First-principles data

r2SCAN+rVV10, calibrated predicts that gamma-stannous fluoride has a δIS(¹¹⁹Sn) of 3.55 mm/s. r2SCAN, calibrated predicts that Sn(PF6)2 [Pa-3] has a δIS(¹¹⁹Sn) of 4.81 mm/s. r2SCAN+rVV10, calibrated gives KSn3RuF3 [Pm-3m] a δIS(¹¹⁹Sn) of 2.75 mm/s. r2SCAN, calibrated gives Hg3SnTe2F6 [P-3m1] a δIS(¹¹⁹Sn) of -0.26 mm/s.